Within GFN1-xTB (tight binding), Ga2InAs3 in P63mc, No. 186 is found to have a shear modulus (VRH average) of 24.69 GPa, a VRH Young's modulus of 65.07 GPa, an elastic stiffness coefficient c11 of 93.40 GPa, an elastic stiffness coefficient c12 of 43.14 GPa, an elastic stiffness coefficient c13 of 35.08 GPa and an elastic stiffness coefficient c33 of 125.2 GPa.
W2Ta3N5 in Amm2, No. 38 was studied in MACE-MPA-0 (machine-learned potential), where its shear modulus (VRH average) equals 148.6 GPa, its VRH Young's modulus equals 398.0 GPa, its VRH Poisson's ratio equals 0.339, its speed of sound (longitudinal, polycrystalline) equals 6.255 km/s, its transverse elastic wave velocity in the polycrystal equals 3.084 km/s and its θ_D from the mean sound velocity equals 471.9 K.